DFT results

monoclinic Ni2ZrTe3 [P21/m] was studied in r2SCAN+rVV10, where its shear modulus equals 16.2 GPa, its Young's modulus equals 41.6 GPa, its Poisson ratio equals 0.29, its density equals 6.83 g/cm³, its hydrostatic bulk modulus equals 27.2 GPa and its universal anisotropy index equals 2.3.